K-doped polar orthorhombic ZrO2 (Pca2₁) with K on 6.25% of cation sites and charge-compensating vacancies on 4.69% of O sites, zero stress, one Zr30K2O61 special quasirandom structure (SQS); DFT-LDA (remark: not checked against measurements; a more distorted form of the stress-free polar phase is lower); bulk modulus (Voigt–Reuss–Hill average): 190 GPa; GH: 91 GPa
orthorhombic Pca2_1 ZrO2 with Y and Sc on 3.12% and 3.12% of the cation sites and compensating V_O on 1.56% of the O sites, zero stress, one Zr30YScO63 special quasirandom structure (SQS); r2SCAN meta-GGA (remark: not checked against measurements); bulk modulus (Voigt–Reuss–Hill average): 202 GPa; GH: 99 GPa
Cd-doped polar orthorhombic Hf0.5Zr0.5O2 (Pca2₁) with Cd on 6.25% of cation sites and charge-compensating vacancies on 3.12% of O sites, zero stress, one Hf15Zr15Cd2O62 special quasirandom structure (SQS); r²SCAN+rVV10 (remark: not checked against measurements); bulk modulus (Voigt–Reuss–Hill average): 210 GPa; GH: 99 GPa
Sc/V co-substituted Pca2₁ ZrO2 (Sc on 9.38% of cation sites, V on 9.38% of cation sites), zero stress, one Zr26Sc3V3O64 special quasirandom structure (SQS); DFT-LDA (remark: not checked against measurements); bulk modulus (Voigt–Reuss–Hill average): 117 GPa; GH: 73 GPa
Ga-doped polar orthorhombic ZrO2 (Pca2₁) with Ga on 6.25% of cation sites and charge-compensating vacancies on 1.56% of O sites, zero stress, one Zr30Ga2O63 special quasirandom structure (SQS); DFT-LDA (remark: not checked against measurements); bulk modulus (Voigt–Reuss–Hill average): 213 GPa; GH: 91 GPa
Dy-doped polar orthorhombic ZrO2 (Pca2₁) with Dy on 12.5% of cation sites and charge-compensating vacancies on 3.12% of O sites, zero stress, one Zr28Dy4O62 special quasirandom structure (SQS); DFT-LDA (remark: not checked against measurements; a more distorted form of the stress-free polar phase is lower); bulk modulus (Voigt–Reuss–Hill average): 218 GPa; GH: 88 GPa
polar orthorhombic (Pca21) Hf0.5Zr0.5O2 with Gd on 3.12% of the cation sites and F on 1.56% of the anion sites, zero stress, one Zr16Hf15GdO63F special quasirandom structure (SQS); r²SCAN+rVV10 (remark: not checked against measurements); bulk modulus (Voigt–Reuss–Hill average): 217 GPa; GH: 112 GPa
polar o-phase of HfO2 (Pca2_1) with Si substituting 3.12% of the cations and 3.12% of the O sites left vacant without charge compensation, zero stress, one Hf31SiO62 special quasirandom structure (SQS); DFT-LDA (remark: not checked against measurements); bulk modulus (Voigt–Reuss–Hill average): 226 GPa; GH: 112 GPa
polar orthorhombic (Pca21) ZrO2 with Zn on 6.25% of the cation sites and compensating vacancies on 3.12% of the O sites, stress-free, one quasi-random Zr30Zn2O62 cell; r2SCAN meta-GGA (remark: not checked against measurements); bulk modulus (Voigt–Reuss–Hill average): 190 GPa; GH: 86 GPa
polar orthorhombic (Pca21) ZrO2 with Sc on 6.25% of the cation sites and compensating vacancies on 1.56% of the O sites, stress-free, one quasi-random Zr30Sc2O63 cell; r2SCAN meta-GGA (remark: not checked against measurements); bulk modulus (Voigt–Reuss–Hill average): 203 GPa; GH: 100 GPa
Y-doped polar orthorhombic (Pca2_1) HfO2 with Y on 6.25% of cation sites, compensating vacancies on 1.56% and uncompensated vacancies on 3.12% of the O sites, zero stress, one Hf30Y2O61 special quasirandom structure (SQS); HSE06 hybrid DFT (remark: not checked against measurements; an electronic state is unsure); bulk modulus (Voigt–Reuss–Hill average): 207 GPa; GH: 106 GPa
polar orthorhombic (Pca21) Hf0.5Zr0.5O2 with S on 6.25% of the anion sites, zero stress, one Hf16Zr16O60S4 special quasirandom structure (SQS); HSE06 hybrid DFT (remark: not checked against measurements); bulk modulus (Voigt–Reuss–Hill average): 199 GPa; GH: 92 GPa
dual cation-doped m-ZrO2 (P21/c) with Gd on 6.25% and Ce on 3.12% of cation sites and charge-compensating vacancies on 1.56% of O sites, zero stress, one Zr29Gd2CeO63 special quasirandom structure (SQS); r²SCAN+rVV10 (remark: not checked against measurements); bulk modulus (Voigt–Reuss–Hill average): 163 GPa; GH: 87 GPa
Al/W co-substituted Pca2₁ ZrO2 (Al on 6.25% of cation sites, W on 3.12% of cation sites), zero stress, one Zr29Al2WO64 special quasirandom structure (SQS); DFT (PBEsol) (remark: not checked against measurements; uncertain, as one strain is very soft); bulk modulus (Voigt–Reuss–Hill average): 174 GPa; GH: 86 GPa
dual cation-doped m-ZrO2 (P21/c) with La on 3.12% and Y on 3.12% of cation sites and charge-compensating vacancies on 1.56% of O sites, zero stress, one Zr30LaYO63 special quasirandom structure (SQS); r²SCAN+rVV10 (remark: not checked against measurements); bulk modulus (Voigt–Reuss–Hill average): 157 GPa; GH: 87 GPa
Ge/Ti co-substituted Pca2₁ ZrO2 (Ge on 3.12% of cation sites, Ti on 3.12% of cation sites), zero stress, one Zr30GeTiO64 special quasirandom structure (SQS); r2SCAN meta-GGA (remark: not checked against measurements); bulk modulus (Voigt–Reuss–Hill average): 179 GPa; GH: 93 GPa